Computed values

DFT (r2SCAN) gives PtRb3H5 (P4/mbm, tetragonal) a mean on site force constant (Rb) of 28 N/m, a mean on site force constant (Pt) of 332 N/m and a mean on site force constant (H) of 76 N/m.